We ran r2SCAN+rVV10, with faces that a learned potential relaxed and DFT didn't on In4Nb3O6 (P-6m2) and found that its formation energy of a 5 nm particle, from slabs that a learned potential relaxed and DFT didn't is -1.798 eV per atom.